compound  space group  case  theory  remark  magnetic moment [μB/atom]
intermetallic Sc2Ru3Co  R-3m  -  WC  -  0.08
intermetallic Hf3VCo4  P4/mmm  (001) biaxial strain, ε = +2%  DFT-HSE06  -  0.64
potassium chromium fluoride KCr2F7  Cmmm  -  r²SCAN+rVV10  not the ground state  0.60
indium chromium oxide InCrO2  C2/m  (010) biaxial strain, ε = +0.75%  DFT-PBEsol  -  0.00
CsCl-type plutonium monosulfide  -  -  HSEsol  -  2.95
CrPt12Zn3  P4/mmm  -1.5% biaxial strain in the (001) plane, other dimensions held  LDA (VWN)  -  0.12
Rb2MoOCl5  I4mm  -  optB88-vdW  -  0.11
intermetallic PuGa  R-3m  -  r²SCAN+SOC  not the ground state  2.11
intermetallic Mn2Co3Pt4Ni3  P2/m  (001) biaxial strain, ε = +1.5%  DFT-PBEsol  -  1.27
intermetallic Pt3Ni4  C2/m  -  DFT (LDA)  -  0.46
CrPt2In  P4/mmm  +1.2% biaxial strain in the (001) plane  WC  -  0.00
Cu2NiO2  C2/c  spins up-up-down-down  DFT-HSE06  -  0.00
intermetallic Pu2Rh2In  P4/mbm  +1.6% uniaxial strain parallel to [100]  DFT-PBEsol  -  1.96
barium manganese antimonide BaMnSb  P4/nmm  -  v2-sregTM  not the ground state  1.32
iron cobalt boride FeCo3B4  Pm  -0.75% uniaxial strain parallel to [010]  DFT-PBEsol  -  0.11
intermetallic Rh3Ni2Cu  P3m1  -  DFT-r2SCAN  -  0.57
strontium rhodium nickel phosphide Sr2Rh4NiP3  P-4m2  (100) biaxial strain, ε = +2%  vdW-DF2  -  0.03
intermetallic Mn3FePt4  P4/mmm  -  DFT-PBEsol  not the ground state  1.97
intermetallic V2CrRh5  Amm2  ordered Amm2 structure with 100% unlike-atom pairs  DFT-r2SCAN  not the ground state  0.33
TaMoCo  P3m1  -  rSCAN  -  0.49
rubidium copper nickel chloride Rb2CuNiCl6  P-3m1  (0001) biaxial strain, ε = +2%  DFT-r2SCAN  doubtful  0.30
BaYFe2O5  P4/mmm  -  DFT-HSE06  -  1.00
TaMnRh6  P4/mmm  -  DFT-r2SCAN  -  0.47
iridium indium bismuth oxide IrIn2BiO8  Cmmm  (001) biaxial strain, ε = +1.6%  TPSS  -  0.15
V2Au3Zn  P4/mmm  -  MGGAC  -  0.00
magnesium manganese germanide MgMnGe  P4/nmm  -  DFT-PBEsol  -  0.63
V2IrNi2Si4  P3m1  +1% uniaxial strain along [0001]  vdW-DF-C09  -  0.16
Gd2CN2O2  P-3m1  (0001) biaxial strain, ε = +0.75%  PBEsol+SOC  -  1.99
intermetallic Mg2Gd3Cd  Cmmm  fixed Mg2Gd3In cell  DFT-PBEsol  -  3.80
Na2ScRuO6  P4/mmm  P4/mmm order with 67% unlike pairs  vdW-DF  -  0.00
intermetallic MnFe4Co4Ni  P4mm  -  DFT-r2SCAN  -  2.12
intermetallic ZrMn4In  F-43m  ↑↑ spin arrangement  DFT-PBEsol  -  0.36